First-principles data

Ba2SrO3 (space group P-3m1), La at the Ba position, dopant: La, 25% by PBE+D3(BJ) (remark: doubtful) → net μ_spin per cell 0.158 Bohr magnetons, largest local spin magnetic moment μ_spin 0.019 Bohr magnetons
In2Ga3AlAs6 (space group P3m1), Ge substituting for Al, 1 in 4 by DFT-PBE (remark: doubtful: the moment doesn't fit the electron count, so bands are partly filled on this k-mesh) → net μ_spin per cell 0.528 Bohr magnetons, largest local spin magnetic moment μ_spin 0.065 Bohr magnetons
Sr2NCl (strontium nitride chloride) (space group R-3m), C at the N position, (0001)-oriented, in-plane biaxial strain of +1%, 1 of 7 sites doped by r2SCAN+D3(BJ) → net μ_spin per cell 1 Bohr magnetons, largest local spin magnetic moment μ_spin 0.325 Bohr magnetons
cobalt aluminate spinel, neutral Co antisite on the Al site, 28-atom supercell by DFT-r2SCAN → net μ_spin per cell 2 Bohr magnetons, largest local spin magnetic moment μ_spin 2.662 Bohr magnetons
In8O11N (space group P1), small pair separation by DFT-r2SCAN → net μ_spin per cell 2 Bohr magnetons, largest local spin magnetic moment μ_spin 0.744 Bohr magnetons
Sc3YAl2N6 (space group Cm), C at the N position (site 6 of 6), dopant: C, 16.7% by DFT-PBEsol → net μ_spin per cell 0.986 Bohr magnetons, largest local spin magnetic moment μ_spin 0.287 Bohr magnetons
α-quartz SiO2 (space group P3221), Ga substituting for Si, 16.7% Ga by LAK → net μ_spin per cell 1 Bohr magnetons, largest local spin magnetic moment μ_spin 0.206 Bohr magnetons
HfO2 (space group P42/nmc), Ta substituting for Hf, under -2% of biaxial strain in the (001) plane, 1 in 8 by DFT-r2SCAN → net μ_spin per cell 1 Bohr magnetons, largest local spin magnetic moment μ_spin 0.728 Bohr magnetons